First-principles data

Q: What does DFT (r2SCAN) give for a nearest-neighbor P_Si–H_i pair in beta-silicon nitride (space group P6_3/m) (charge -2, atom: P with 2 N at 1.79 to 1.81 Å and 1 Si at 2.23 Å, part of the defect)?
A: The QTAIM atomic charge of P in the ground state is 0.61 e.

Q: What does DFT (r2SCAN) give for a nearest-neighbor O_C–P_Si pair in 4H-silicon carbide (4H polytype, charge +1, on the Si site with 4 C at 1.88 to 1.89 Å and the C site with 4 Si at 1.88 to 1.90 Å, atom: P with 3 C at 1.84 to 1.85 Å, part of the defect)?
A: The QTAIM atomic charge of P in the ground state is 1.34 e.

Q: What does DFT (r2SCAN) give for a nearest-neighbor P_N–P_N pair in gallium(III) nitride (charge 0, atom: P with 4 Ga at 2.19 to 2.21 Å, part of the defect)?
A: The QTAIM atomic charge of P in the ground state is -1.03 e.

Task: estimate the DFT (r2SCAN) result for O_P in indium(III) phosphide (charge +1, atom: P with 4 In at 2.56 to 2.59 Å, 4.1 Å from the defect).
Answer: QTAIM atomic charge of P in the ground state -0.82 e and shift in the QTAIM atomic charge of P from its value in the defect-free crystal 0.00 e

Q: What does DFT (r2SCAN) give for a nearest-neighbor P_Si–O_i pair in low quartz (silicon dioxide) (charge -1, atom: P with 5 O at 1.58 to 1.69 Å and 1 Si at 2.61 Å, part of the defect)?
A: The QTAIM atomic charge of P in the ground state is 3.72 e.